First-principles data

Task: estimate the LDA result for In₆S₂OSe₆ (Imm2, #44) (remark: doubtful: it includes the strain energy of another functional's geometry).
Answer: energy of formation -0.6 eV/atom

Q: What does SevenNet-0 (machine-learned potential) give for PdNaCsSi₂ (P6̄m2, #187)?
A: The energy of formation is 0.2 eV/atom.

Task: estimate the PBEsol result for Ir₃HfY₂ (P4/mmm, #123).
Answer: energy of formation -0.8 eV/atom

Q: What does SevenNet-l3i5 (machine-learned potential) give for Au₂GeO₃ (Cc, #9)?
A: The energy of formation is -0.6 eV/atom.

Task: estimate the r2SCAN result for Ag₂GeS₃ (Cmc2₁, #36).
Answer: energy of formation -0.3 eV/atom
In the lab, it shows a formation enthalpy of -198 kJ/mol (298 K, EMF).

Q: What does PET-MAD-S 1.6 (machine-learned potential) give for CuGeNS (R3m)?
A: The energy of formation is 0.6 eV/atom.

Q: What does WC give for TiMnPt2 (P4/mmm)?
A: The energy of formation is -0.7 eV/atom.

Task: estimate the SOGGA result for Zr₃Si₄C₇ (R3m, #160) (remark: doubtful: it includes the strain energy of another functional's geometry).
Answer: energy of formation 0.0 eV/atom

Task: estimate the HSE06 result for PdZrSi (P6₃mc, #186) (remark: doubtful: it includes the strain energy of another functional's geometry).
Answer: energy of formation -1.0 eV/atom

Task: estimate the r2SCAN result for RhFeLa₂Ge₄ (Amm2, #38).
Answer: energy of formation -0.7 eV/atom

Q: What does rev-vdW-DF2 give for Pt₂VHfS₈ (P2/m, #10)?
A: The energy of formation is -0.8 eV/atom.

Q: What does BEEF-vdW give for Ni₂CuTi₅ (P4/mmm, #123) (remark: doubtful: it includes the strain energy of another functional's geometry)?
A: The energy of formation is -0.1 eV/atom.

Q: What does RPA@r²SCAN give for carbon diselenide (Cmce, #64)?
A: The energy of formation is 0.6 eV/atom.

Task: estimate the rev-vdW-DF2 result for VZrS2Se2 (C2/m).
Answer: energy of formation -1.1 eV/atom

Task: estimate the PBEsol result for In₂Ti₆N (P4/mmm, #123).
Answer: energy of formation -0.6 eV/atom

Task: estimate the PBEsol result for Cd5NiO6 (P31m).
Answer: energy of formation -0.9 eV/atom

Task: estimate the r2SCAN result for Zn₂GdGe₂ (I4/mmm, #139) (remark: doubtful: it includes the strain energy of another functional's geometry).
Answer: energy of formation -0.4 eV/atom

Q: What does r²SCAN+D3(BJ) give for CaSbO₃ (R3̄, #148)?
A: The energy of formation is -2.2 eV/atom.

Task: estimate the MACE-MPA-0 (machine-learned potential) result for Zn₄FeSc₂Ge₂ (I4/mmm, #139).
Answer: energy of formation -0.3 eV/atom

Q: What does PET-OMat-S (machine-learned potential) give for Sn₂Te₃ (R3̄m, #166) (remark: doubtful: it includes the strain energy of another functional's geometry)?
A: The energy of formation is -0.2 eV/atom.

Task: estimate the HSE06 result for Cu₅Ti (F4̄3m, #216).
Answer: energy of formation 0.0 eV/atom

Q: What does r2SCAN give for MoRuCoAl9 (R3) (remark: doubtful: it includes the strain energy of another functional's geometry)?
A: The energy of formation is -0.3 eV/atom.

Q: What does r2SCAN give for Cs4In4As3P (P1)?
A: The energy of formation is -0.6 eV/atom.

Task: estimate the r2SCAN result for Nb₂Ta₄C₃ (P3m1, #156).
Answer: energy of formation -0.7 eV/atom

Q: What does PBEsol give for Ga₄N₃P (R3m, #160)?
A: The energy of formation is -0.4 eV/atom.

Task: estimate the r2SCAN result for Ga₄InAs₃Sb₂ (Imm2, #44).
Answer: energy of formation -0.3 eV/atom

Q: What does r2SCAN give for NiMn2TiO6 (R3)?
A: The energy of formation is -2.3 eV/atom.

Task: estimate the PET-OMat-S (machine-learned potential) result for Ru₃YbB₂ (P6/mmm, #191).
Answer: energy of formation -0.5 eV/atom

Task: estimate the vdW-DF-cx result for Cu₄CdMgP₄ (C2/m, #12) (remark: doubtful: it includes the strain energy of another functional's geometry).
Answer: energy of formation 0.0 eV/atom

Task: estimate the PBEsol result for TlNa₂PSe₄ (I4̄2m, #121).
Answer: energy of formation -0.6 eV/atom

Q: What does BEEF-vdW give for La6FeCoC8 (P-1) (remark: doubtful: it includes the strain energy of another functional's geometry)?
A: The energy of formation is -0.3 eV/atom.

Task: estimate the PET-OMAD-S (machine-learned potential) result for AgPtLa₂Mg₄ (Amm2, #38).
Answer: energy of formation -0.4 eV/atom